With r2SCAN meta-GGA, we obtain for Mg3In2Sn2 (C2/m) an intensity reflection coefficient at 450 nm of 68 %, an intensity reflection coefficient at 550 nm of 65 %, an intensity reflection coefficient at 633 nm of 65 % and an intensity reflection coefficient at 650 nm of 64 %. With r2SCAN meta-GGA, we obtain for ZrZnSb2 (P4/mmm) an intensity reflection coefficient at 450 nm of 54 %, an intensity reflection coefficient at 550 nm of 63 %, an intensity reflection coefficient at 633 nm of 63 % and an intensity reflection coefficient at 650 nm of 62 %. Calculations on SrIrAl (Pbcm) with r2SCAN meta-GGA yield an intensity reflection coefficient at 450 nm of 52 %, an intensity reflection coefficient at 550 nm of 53 %, an intensity reflection coefficient at 633 nm of 50 % and an intensity reflection coefficient at 650 nm of 49 %. Calculations on Sc4As3Te (P63/mmc) with r2SCAN meta-GGA yield an intensity reflection coefficient at 450 nm of 42 %, an intensity reflection coefficient at 550 nm of 38 %, an intensity reflection coefficient at 633 nm of 35 % and an intensity reflection coefficient at 650 nm of 35 %. Calculations on La4Y3ScSe8 (R-3m) with r2SCAN+rVV10 yield an intensity reflection coefficient at 450 nm of 14 %, an intensity reflection coefficient at 550 nm of 33 %, an intensity reflection coefficient at 633 nm of 52 % and an intensity reflection coefficient at 650 nm of 56 %. Calculations on YZn4 (I4/mmm) with r2SCAN meta-GGA yield an intensity reflection coefficient at 450 nm of 42 %, an intensity reflection coefficient at 550 nm of 46 %, an intensity reflection coefficient at 633 nm of 66 % and an intensity reflection coefficient at 650 nm of 69 %. With r2SCAN meta-GGA, we obtain for Rh4Ir2Pt3 (C2/m) an intensity reflection coefficient at 450 nm of 76 %, an intensity reflection coefficient at 550 nm of 79 %, an intensity reflection coefficient at 633 nm of 80 % and an intensity reflection coefficient at 650 nm of 80 %. With r2SCAN meta-GGA, we obtain for Zr2TiAg2 (Cmmm) an intensity reflection coefficient at 450 nm of 64 %, an intensity reflection coefficient at 550 nm of 64 %, an intensity reflection coefficient at 633 nm of 62 % and an intensity reflection coefficient at 650 nm of 61 %. With r2SCAN meta-GGA, we obtain for La2In5Sn (Pbam) an intensity reflection coefficient at 450 nm of 67 %, an intensity reflection coefficient at 550 nm of 73 %, an intensity reflection coefficient at 633 nm of 73 % and an intensity reflection coefficient at 650 nm of 73 %. With r2SCAN meta-GGA, we obtain for SrPd4AlSn2 (R-3m) an intensity reflection coefficient at 450 nm of 38 %, an intensity reflection coefficient at 550 nm of 60 %, an intensity reflection coefficient at 633 nm of 69 % and an intensity reflection coefficient at 650 nm of 70 %. Calculations on Lu6Ni2Sn (Immm) with r2SCAN meta-GGA yield an intensity reflection coefficient at 450 nm of 48 %, an intensity reflection coefficient at 550 nm of 52 %, an intensity reflection coefficient at 633 nm of 54 % and an intensity reflection coefficient at 650 nm of 54 %. With r2SCAN meta-GGA, we obtain for TaFeNiIr (Pmmm) an intensity reflection coefficient at 450 nm of 62 %, an intensity reflection coefficient at 550 nm of 63 %, an intensity reflection coefficient at 633 nm of 60 % and an intensity reflection coefficient at 650 nm of 59 %.